Calculated properties

formula; symmetry; system; theory; remark; lower limit of the stable charge states [e]
Aurivillius-phase SrBi2Ta2O9; Cmc21; interstitial Pt; r2SCAN with HSE06 band edges; "a lower state may be missing; a further charge may be stable"; 2